trigonal zinc palladium fluoride (Zn2PdF6) (space group P-31m), temp. 300 K by r²SCAN -> a-axis lattice thermal conductivity of a single 100 nm grain 4.6 W/m·K, single-grain lattice thermal conductivity κl (b axis, 100 nm grain) 4.6 W/m·K, grain-interior phonon thermal conductivity parallel to c at 100 nm grain size 3.9 W/m·K
tetragonal strontium manganese titanium oxide (Sr3MnTiO7) (space group I4mm), temp. 300 K by r2SCAN+U -> a-axis lattice thermal conductivity of a single 100 nm grain 5.7 W/m·K, single-grain lattice thermal conductivity κl (b axis, 100 nm grain) 5.7 W/m·K, grain-interior phonon thermal conductivity parallel to c at 100 nm grain size 2.3 W/m·K
monoclinic Ba3Se4I2 (space group C2/c), temp. 300 K by r2SCAN+rVV10 -> a-axis lattice thermal conductivity of a single 100 nm grain 0.60 W/m·K, single-grain lattice thermal conductivity κl (b axis, 100 nm grain) 0.53 W/m·K, grain-interior phonon thermal conductivity parallel to c at 100 nm grain size 0.53 W/m·K
monoclinic BaNa2Si2O6 (space group P2_1), temp. 300 K by r²SCAN -> a-axis lattice thermal conductivity of a single 100 nm grain 0.87 W/m·K, single-grain lattice thermal conductivity κl (b axis, 100 nm grain) 2.0 W/m·K, grain-interior phonon thermal conductivity parallel to c at 100 nm grain size 0.99 W/m·K
PtIn (space group C2/m), at 300 K by r²SCAN (remark: metallic, and in good metals electrons carry most of the heat; the lattice part leaves out scattering by electrons, so may be too high) -> a-axis lattice thermal conductivity of a single 100 nm grain 0.99 W/m·K, single-grain lattice thermal conductivity κl (b axis, 100 nm grain) 1.2 W/m·K, grain-interior phonon thermal conductivity parallel to c at 100 nm grain size 0.87 W/m·K
monoclinic strontium yttrium copper sulfide (SrYCuS3) (space group P2_1/m), temp. 300 K by r²SCAN -> a-axis lattice thermal conductivity of a single 100 nm grain 1.3 W/m·K, single-grain lattice thermal conductivity κl (b axis, 100 nm grain) 2.5 W/m·K, grain-interior phonon thermal conductivity parallel to c at 100 nm grain size 1.3 W/m·K
monoclinic SnSi2O6 (space group C2/c), temp. 600 K by r²SCAN -> a-axis lattice thermal conductivity of a single 100 nm grain 3.7 W/m·K, single-grain lattice thermal conductivity κl (b axis, 100 nm grain) 3.7 W/m·K, grain-interior phonon thermal conductivity parallel to c at 100 nm grain size 6.3 W/m·K
monoclinic strontium manganese tin oxide (Sr2Mn2SnO8) (space group C2/m), temp. 300 K by r2SCAN+U -> a-axis lattice thermal conductivity of a single 100 nm grain 5.4 W/m·K, single-grain lattice thermal conductivity κl (b axis, 100 nm grain) 6.4 W/m·K, grain-interior phonon thermal conductivity parallel to c at 100 nm grain size 7.9 W/m·K
trigonal silver magnesium gallium fluoride (AgMgGaF6) (space group P-31c), temp. 300 K by r²SCAN -> a-axis lattice thermal conductivity of a single 100 nm grain 2.1 W/m·K, single-grain lattice thermal conductivity κl (b axis, 100 nm grain) 2.1 W/m·K, grain-interior phonon thermal conductivity parallel to c at 100 nm grain size 0.95 W/m·K
hexagonal calcium tin sulfide (Ca3Sn2S7) (space group P6_3), temp. 300 K by r2SCAN+rVV10 -> a-axis lattice thermal conductivity of a single 100 nm grain 1.1 W/m·K, single-grain lattice thermal conductivity κl (b axis, 100 nm grain) 1.1 W/m·K, grain-interior phonon thermal conductivity parallel to c at 100 nm grain size 3.2 W/m·K
hexagonal cobalt gold sulfide (CoAuS2) (space group P6_3/mmc), temp. 600 K by r²SCAN -> a-axis lattice thermal conductivity of a single 100 nm grain 11 W/m·K, single-grain lattice thermal conductivity κl (b axis, 100 nm grain) 11 W/m·K, grain-interior phonon thermal conductivity parallel to c at 100 nm grain size 6.8 W/m·K
trigonal magnesium zinc nickel fluoride (MgZnNiF6) (space group P-31c), temp. 600 K by r2SCAN+U -> a-axis lattice thermal conductivity of a single 100 nm grain 3.0 W/m·K, single-grain lattice thermal conductivity κl (b axis, 100 nm grain) 3.0 W/m·K, grain-interior phonon thermal conductivity parallel to c at 100 nm grain size 2.6 W/m·K
orthorhombic TmSeO3Cl (space group Pnma), temp. 300 K by r²SCAN -> a-axis lattice thermal conductivity of a single 100 nm grain 0.99 W/m·K, single-grain lattice thermal conductivity κl (b axis, 100 nm grain) 3.1 W/m·K, grain-interior phonon thermal conductivity parallel to c at 100 nm grain size 1.7 W/m·K
tetragonal FeCaAsF, temp. 600 K by r²SCAN -> a-axis lattice thermal conductivity of a single 100 nm grain 3.3 W/m·K, single-grain lattice thermal conductivity κl (b axis, 100 nm grain) 3.3 W/m·K, grain-interior phonon thermal conductivity parallel to c at 100 nm grain size 1.3 W/m·K
Zn2Sn2SbAs3 (space group C2), at 600 K by r2SCAN+rVV10 -> a-axis lattice thermal conductivity of a single 100 nm grain 3.2 W/m·K, single-grain lattice thermal conductivity κl (b axis, 100 nm grain) 3.1 W/m·K, grain-interior phonon thermal conductivity parallel to c at 100 nm grain size 3.2 W/m·K
triclinic tribarium tungstate (Ba3WO6) (space group P-1), temp. 300 K by r²SCAN -> a-axis lattice thermal conductivity of a single 100 nm grain 1.2 W/m·K, single-grain lattice thermal conductivity κl (b axis, 100 nm grain) 0.78 W/m·K, grain-interior phonon thermal conductivity parallel to c at 100 nm grain size 1.1 W/m·K
KLi6BiO6 (space group R-3m), at 300 K by r²SCAN -> a-axis lattice thermal conductivity of a single 100 nm grain 4.7 W/m·K, single-grain lattice thermal conductivity κl (b axis, 100 nm grain) 4.7 W/m·K, grain-interior phonon thermal conductivity parallel to c at 100 nm grain size 5.4 W/m·K
orthorhombic strontium indium arsenide (SrInAs) (space group Pnma), temp. 300 K by r2SCAN+rVV10 (remark: metallic, and in good metals electrons carry most of the heat; the lattice part leaves out scattering by electrons, so may be too high) -> a-axis lattice thermal conductivity of a single 100 nm grain 0.97 W/m·K, single-grain lattice thermal conductivity κl (b axis, 100 nm grain) 1.8 W/m·K, grain-interior phonon thermal conductivity parallel to c at 100 nm grain size 1.1 W/m·K
Nd4Si3S12 (space group R3c), at 600 K by r²SCAN -> a-axis lattice thermal conductivity of a single 100 nm grain 0.37 W/m·K, single-grain lattice thermal conductivity κl (b axis, 100 nm grain) 0.37 W/m·K, grain-interior phonon thermal conductivity parallel to c at 100 nm grain size 0.53 W/m·K
Sr6ScCr(BO3)6 (space group R-3), at 300 K by r2SCAN+U -> a-axis lattice thermal conductivity of a single 100 nm grain 1.9 W/m·K, single-grain lattice thermal conductivity κl (b axis, 100 nm grain) 1.9 W/m·K, grain-interior phonon thermal conductivity parallel to c at 100 nm grain size 2.5 W/m·K
monoclinic bismuth aluminum selenide (BiAlSe) (space group P2_1/m), temp. 600 K by r2SCAN+rVV10 -> a-axis lattice thermal conductivity of a single 100 nm grain 0.29 W/m·K, single-grain lattice thermal conductivity κl (b axis, 100 nm grain) 2.4 W/m·K, grain-interior phonon thermal conductivity parallel to c at 100 nm grain size 0.73 W/m·K
orthorhombic AuBaSF (space group Cmme), temp. 300 K by r²SCAN -> a-axis lattice thermal conductivity of a single 100 nm grain 2.2 W/m·K, single-grain lattice thermal conductivity κl (b axis, 100 nm grain) 1.9 W/m·K, grain-interior phonon thermal conductivity parallel to c at 100 nm grain size 0.99 W/m·K
monoclinic barium strontium aluminum arsenide (Ba2SrAl2As4) (space group C2/m), temp. 300 K by r2SCAN+rVV10 -> a-axis lattice thermal conductivity of a single 100 nm grain 1.4 W/m·K, single-grain lattice thermal conductivity κl (b axis, 100 nm grain) 3.0 W/m·K, grain-interior phonon thermal conductivity parallel to c at 100 nm grain size 1.2 W/m·K
Ga2Te5 (space group C2/m), at 600 K by r2SCAN+rVV10 -> a-axis lattice thermal conductivity of a single 100 nm grain 0.30 W/m·K, single-grain lattice thermal conductivity κl (b axis, 100 nm grain) 2.3 W/m·K, grain-interior phonon thermal conductivity parallel to c at 100 nm grain size 0.43 W/m·K